Computed values

Calculations on Sc on Al's site next to interstitial N in wurtzite AlN [P63mc] (charge +2, spin 1/2, about Cs symmetry, nucleus: N with 3 Al at 1.86 to 1.91 Å and 1 Sc at 2.02 Å, 2.8 Å from the atom with the most spin, mean of 2 alike) with hybrid DFT (HSE06) yield an isotropic ¹⁴N hfcc of 1.61 MHz, an axial part b of the ¹⁴N hyperfine interaction (A∥ = a<sub>iso</sub> + 2b) of 1.10 MHz, a quadrupolar coupling constant C<sub>Q</sub> for nitrogen-14 of -1.08 MHz, an asymmetry parameter of the electric-field-gradient (EFG) tensor of 0.61, a net spin within the atom's Voronoi cell of 0.017 electrons and an integrated s spin density inside the atomic PAW sphere of 0.001 electrons.